Computed values

Within HSE06 hybrid DFT, D1a MoNi4 (+1.5% biaxial strain in the (001) plane) is found to have a density of states within about 0.2 eV of the Fermi level of 0.586 states/eV per atom, an energy relative to the unstrained cell of 3.530 meV/atom and a mean in-plane stress, positive in tension of 3.462 GPa.

Within PBEsol+D3, CuAgSn2N2O2 [No. 6] (on the lattice of CuAgGe2N2O2) is found to have a density of states within about 0.2 eV of the Fermi level of 0.076 states/eV per atom.

L10 AuCu [No. 123] (-2.4% uniaxial strain along [001]) was studied in DFT (PBEsol), where its density of states within about 0.2 eV of the Fermi level equals 0.300 states/eV per atom.

CaYC4 [No. 65] (+2% uniaxial strain along [001]) was studied in r2SCAN+D3(BJ), where its density of states within about 0.2 eV of the Fermi level equals 0.147 states/eV per atom, its energy relative to the unstrained cell equals 2.914 meV/atom and its uniaxial stress, positive in tension equals 3.080 GPa.

Fe3PdN [No. 221] was studied in optB86b-vdW+SOC, where its density of states within about 0.2 eV of the Fermi level equals 0.892 states/eV per atom, its largest spin moment on one atom equals 2.550 μB and its largest orbital moment on one atom, in size equals 0.063 μB.

Within DFT-LDA, CaLiScIn [No. 216] is found to have a density of states within about 0.2 eV of the Fermi level of 0.754 states/eV per atom and a mean Fermi velocity of 2.906 10⁵ m/s.

Within MS2, V3Re [No. 225] is found to have a density of states within about 0.2 eV of the Fermi level of 0.983 states/eV per atom and a mean Fermi velocity of 4.544 10⁵ m/s.

Ca2RhLiN [No. 123] (on the lattice of Ca2RhAgN) was studied in DFT-LDA, where its density of states within about 0.2 eV of the Fermi level equals 0.503 states/eV per atom.

TiRh5 [Cmmm] was studied in r2SCAN meta-GGA, where its density of states within about 0.2 eV of the Fermi level equals 1.002 states/eV per atom.

Within DFT (PBEsol), MgNiO2 [No. 141] (+2% biaxial strain in the (001) plane) (remark: not the ground state) is found to have a density of states within about 0.2 eV of the Fermi level of 0.276 states/eV per atom, a spin polarisation near the Fermi level of -10.34 %, a largest spin moment on one atom of 1.448 μB, an energy relative to the unstrained cell of 7.256 meV/atom and a mean in-plane stress, positive in tension of 6.103 GPa.

Within DFT (PBEsol), Hf2Ti2C [No. 164] (on the lattice of Hf2Ti2O) is found to have a density of states within about 0.2 eV of the Fermi level of 0.686 states/eV per atom.

YZn2Si2 [No. 12] (on the lattice of YAl2Si2) was studied in HSE03, where its density of states within about 0.2 eV of the Fermi level equals 0.255 states/eV per atom.

Within rVV10, VCr3B2 [No. 42] is found to have a density of states within about 0.2 eV of the Fermi level of 0.867 states/eV per atom.

Pd5Al [C2/m] was studied in HISS, where its density of states within about 0.2 eV of the Fermi level equals 0.345 states/eV per atom.

VNbC2 [No. 141] (on the lattice of TaNbC2) was studied in r2SCAN meta-GGA, where its density of states within about 0.2 eV of the Fermi level equals 0.582 states/eV per atom.

Within HSE06 hybrid DFT, V4GaGe [P4/mmm] (+2% biaxial strain in the (001) plane, other dimensions held) is found to have a density of states within about 0.2 eV of the Fermi level of 0.421 states/eV per atom, an energy relative to the unstrained cell of 14.33 meV/atom and a mean in-plane stress, positive in tension of 8.139 GPa.